DFT results

According to r2SCAN on r2SCAN+rVV10 geometries, a surface Ir atom (bonded to H and 9 Ir, and to C and B of the adsorbate; 0.1 Å above the adsorbate-free surface's top heavy atom) beside reacted BMe3 (split into C2H6B (on Ir) and CH3 (on Ir)) on bare Ir(111) (coverage 0.98 per nm²) (remark: other products may be lower) has a ground-state partial charge on Ir from Bader analysis of 0.07 e and a net Bader charge of the core-ionized iridium atom, core-hole charge included of -0.08 e.